First-principles data

According to DFT (PBE), AlIn2PSb2 in P3m1, No. 156 has a N(E) within ~0.4 eV of E_F of 0.073 states/eV per atom.

According to DFT (PBEsol), hafnium aluminum nitride (HfAlN2) in P-3m1, No. 164 has a N(E) within ~0.4 eV of E_F of 0.223 states/eV per atom.

At the DFT (PBEsol) level, SeTeZr in P-3m1, No. 164 shows a N(E) within ~0.4 eV of E_F of 0.268 states/eV per atom.

According to vdW-DF-cx, hafnium zirconium titanium silicide (HfZrTi2Si8) in Cm, No. 8 has a N(E) within ~0.4 eV of E_F of 0.285 states/eV per atom.

According to optB86b-vdW, a tantalum-on-zirconium substitution (TaZr) (site 1 of 3) in zirconium aluminum carbide (Zr5Al2C3) in R-3m, No. 166 (20% Ta) has a N(E) within ~0.4 eV of E_F of 0.346 states/eV per atom.

At the r2SCAN+rVV10 level, a vanadium-on-molybdenum substitution in Ti-Mo-Al compound TiMoAl6 in C2/m, No. 12 (1 in 6) shows a N(E) within ~0.4 eV of E_F of 0.254 states/eV per atom.

According to DFT (PBEsol), a neutral Hg vacancy (11-fold site) in Hg in P6/mmm (27-atom cell) has a N(E) within ~0.4 eV of E_F of 0.260 states/eV per atom.

According to DFT (LDA), AsGaInSb in R3m, No. 160 has a N(E) within ~0.4 eV of E_F of 0.104 states/eV per atom.

At the AM05 level, a neutral vanadium-on-arsenic antisite in As2Se3V3 in P31m, No. 157 (24-atom cell) (remark: doubtful) shows a N(E) within ~0.4 eV of E_F of 0.815 states/eV per atom, a near-E_F spin polarization of -1.56 %, a net spin magnetisation per cell of 1.923 μB and a maximum spin magnetic moment on a single atom of 1.004 μB.

At the DFT (r2SCAN) level, a neutral magnesium-on-silver antisite (MgAg) in Mg-Ag-Zn compound Mg2AgZn in Fm-3m, No. 225 (32-atom cell) shows a N(E) within ~0.4 eV of E_F of 0.271 states/eV per atom.

At the DFT (PBE) level, the neutral cadmium vacancy (VCd) in monteponite (cadmium oxide) (32-atom cell) (remark: doubtful: the average over energy may be far from the value at the Fermi level itself, and can even change the other way) shows a N(E) within ~0.4 eV of E_F of 0.337 states/eV per atom.

At the DFT (PBE) level, a neutral tungsten-on-germanium antisite (WGe) in GeSiW in I4mm, No. 107 (27-atom cell) shows a N(E) within ~0.4 eV of E_F of 0.325 states/eV per atom.

According to DFT (PBEsol), a neutral zinc-on-platinum antisite (ZnPt) in L12 Pt3Zn in Pm-3m, No. 221 (32-atom cell) has a N(E) within ~0.4 eV of E_F of 0.722 states/eV per atom.

At the DFT (PBE) level, Nb5Ge3 in I4/mcm shows a N(E) within ~0.4 eV of E_F of 0.447 states/eV per atom.

At the DFT (PBEsol) level, a hafnium-on-zirconium substitution (Hf_Zr) in Zr-V compound ZrV2 in I4_1/amd, No. 141 (under +2.4% of biaxial strain in the (001) plane, 1 in 8) shows a N(E) within ~0.4 eV of E_F of 1.797 states/eV per atom.

At the DFT (PBEsol) level, the neutral oxygen vacancy (Vac_O) (site 1 of 3) in F5O7V6 in Amm2, No. 38 (36-atom cell) shows a N(E) within ~0.4 eV of E_F of 0.573 states/eV per atom, a near-E_F spin polarization of 78.33 %, a net spin magnetisation per cell of 20.02 μB and a maximum spin magnetic moment on a single atom of 1.560 μB.

At the DFT (PBEsol) level, a tantalum-on-niobium substitution (TaNb) (site 5 of 5) in titanium niobium nitride (TiNb7N8) in Pmm2, No. 25 (14.3% Ta) shows a N(E) within ~0.4 eV of E_F of 0.272 states/eV per atom.

According to rev-vdW-DF2, a neutral niobium-on-aluminum antisite (NbAl) in Ti-Nb-Ru-Al compound TiNbRu4Al2 in R-3m, No. 166 (32-atom cell) (remark: doubtful) has a N(E) within ~0.4 eV of E_F of 0.293 states/eV per atom.

At the DFT (LDA) level, ZnAl in R-3m (remark: doubtful: the k-mesh, or the interpolation on it, may be too coarse) shows a N(E) within ~0.4 eV of E_F of 0.303 states/eV per atom.

According to DFT (LDA), Pt2Ag2MgPb in Imm2 has a N(E) within ~0.4 eV of E_F of 0.379 states/eV per atom and a mixing energy relative to PtAgPb and PtAgMg in the Imma structure of -9.522 meV atom⁻¹.

According to TPSS, strontium platinum arsenide (SrPtAs) in P6_3/mmc, No. 194 (remark: doubtful) has a N(E) within ~0.4 eV of E_F of 0.521 states/eV per atom.

At the AM05 level, the neutral chromium vacancy (VCr) in tantalum molybdenum chromium nitride (TaMo2CrN4) in P3m1, No. 156 (32-atom cell) (remark: doubtful: the cells may be in different spin or electronic states, so their differences needn't come from the stated change) shows a N(E) within ~0.4 eV of E_F of 0.323 states/eV per atom, a near-E_F spin polarization of 11.51 %, a net spin magnetisation per cell of 2.357 μB and a maximum spin magnetic moment on a single atom of 0.730 μB.

According to TPSS, CHf2N4Ti3 in R3m, No. 160 has a N(E) within ~0.4 eV of E_F of 0.322 states/eV per atom.

At the LDA (VWN) level, an antimony-on-selenium substitution (SbSe) in iron selenide in P4/nmm, No. 129 (25% Sb) (remark: doubtful: the cells may be in different spin or electronic states, so their differences needn't come from the stated change) shows a N(E) within ~0.4 eV of E_F of 1.012 states/eV per atom, a near-E_F spin polarization of -28.92 %, a net spin magnetisation per cell of 2.086 μB and a maximum spin magnetic moment on a single atom of 0.575 μB.

At the DFT (PBEsol) level, a titanium-on-lutetium substitution (TiLu) in AuCu3-type LuPd3 (25% Ti) (remark: doubtful) shows a N(E) within ~0.4 eV of E_F of 0.429 states/eV per atom.

At the DFT (r2SCAN) level, a neutral H interstitial in Pt in Fm-3m (27-atom cell) shows a N(E) within ~0.4 eV of E_F of 1.414 states/eV per atom.

At the DFT (r2SCAN) level, diniobium nitride in P-3m1, No. 164 shows a N(E) within ~0.4 eV of E_F of 0.459 states/eV per atom.

At the r2SCAN+rVV10 level, TaWS3Te in P3m1 (remark: doubtful) shows a N(E) within ~0.4 eV of E_F of 0.367 states/eV per atom.

According to DFT (PBE), the neutral manganese vacancy (Vac_Mn) in vanadium manganese boride (VMnB4) in Pmmm, No. 47 (24-atom cell) has a N(E) within ~0.4 eV of E_F of 0.408 states/eV per atom, a near-E_F spin polarization of 6.53 %, a net spin magnetisation per cell of 4.161 μB and a maximum spin magnetic moment on a single atom of 2.022 μB.

According to DFT (PBE), an oxygen-on-carbon substitution (OC) in CNTi2 in Pmm2, No. 25 (12.5% O) (remark: doubtful) has a N(E) within ~0.4 eV of E_F of 0.676 states/eV per atom.

At the PBE+D3(BJ) level, a neutral S vacancy (next to 3 W) in TaWS4 in P-6m2 (24-atom cell) shows a N(E) within ~0.4 eV of E_F of 0.386 states/eV per atom.

At the optB88-vdW level, AsP2V3 in Cmcm, No. 63 shows a N(E) within ~0.4 eV of E_F of 0.795 states/eV per atom and a mixing energy relative to VP and VAs in the P63/mmc structure of 9.462 meV atom⁻¹.